Computed values

- Li₄Mo₃CrSi₄B₄P₁₆ (R3m): HSE06 magnetic moment 0.00 μB/atom
- TmTa₅B₁₂ (R3̄m): r²SCAN (remark: 4f moments left out) magnetic moment 0.00 μB/atom